Calculated properties

We ran optB88-vdW//rev-vdW-DF2 on the reaction Al(CH2CHCH2)(CH3)2* → Al(CH3)2* + CH2CHCH2* on Al/Ni-terminated NiAl(110) (remark: the same calculation in rev-vdW-DF2 missed its lab check; the saddle has no imaginary mode on a rigid slab) and found that its reaction barrier measured from the adsorbed reactant is 0.21 eV and its TS energy vs. gas-phase reactant is -1.09 eV.

When *Ir(CH₂CHCH₂) → *Ir + *CH₂CHCH₂ on Ir(111) is calculated with RPBE//rev-vdW-DF2, the reaction barrier measured from the adsorbed reactant is 1.60 eV.

When NiCl₂(ads) → NiCl(ads) + Cl(ads) on Ni-terminated δ-Ni₂Si(100) (axes b < a < c) is calculated with rev-vdW-DF2 (remark: this method missed its lab check), the reaction barrier measured from the adsorbed reactant is 0.22 eV and the TS energy vs. gas-phase reactant is -3.67 eV.

We ran RPBE//rev-vdW-DF2 on the surface reaction AlH(CH₃)₂Cl* → Al(CH₃)₂Cl* + H* on the Al-terminated γ-TiAl(110) surface (remark: a bond is so stretched that an adsorbate may be little more than its pieces; the saddle has no imaginary mode on a rigid slab) and found that its reaction barrier measured from the adsorbed reactant is 0.00 eV.